DFT results

tungsten disulfide (space group P6₃/mmc), two-dimensional crystal, 2-layer slab by rev-vdW-DF2 → cleaving energy 0.4 J m⁻²
NiO₈ICl (space group R3), two-dimensional crystal, layer count 1 by r²SCAN+rVV10 → cleaving energy 0.2 J m⁻²